Simulation summary

r²SCAN+rVV10 predicts that the C<sub>i</sub> defect in AlGaSb<sub>2</sub> [P-4m2, #115] (an ordered alloy) has a r<sub>min</sub>(C–Al), charge state q = 0 of 1.93 Å, a r<sub>min</sub>(C–Ga), charge state q = -1 of 2.00 Å and a r<sub>min</sub>(C–Ga), charge state q = -2 of 1.97 Å.